Computed values

crystal, system, method, remark, ⁷¹Ga QCC (C_Q) [MHz], asymmetry parameter η of the electric field gradient tensor
amorphous oxide with a metal composition of In:Ga:Zn = 2:1:2, "Ga atom (with a share of the trapped electrons; neighbours O at 1.92, 1.93 and 1.94 Å; nearest metal Zn at 2.45 Å; 1.74 Å from the defect) at an O vacancy (charge 0; the missing O was bonded to 1 In, 1 Ga and 1 Zn; nearest metals Ga at 1.7 Å, Zn at 1.8 Å, Zn at 2.6 Å, In at 2.9 Å and Ga at 3.7 Å)", LAK on r²SCAN geometries, such values missed their lab check; a learned potential made the glass, -24.9, 0.33